Calculated properties

unsupported monoclinic θ-Al2O3(010) film (C2/m, 10 cation layers), HF adsorbed on both surfaces at 3 per 64 Å² each, indexed to lattice parameters 11.8, 2.9 and 5.6 Å
functional: r²SCAN+rVV10
remark: not checked against measurements; sensitive to the arrangement of H
magnitude of the vacuum-level step across the film: 0.00 eV
shift in bulk-based ionization potential from the bare-slab value (averaged over both surfaces): -0.22 eV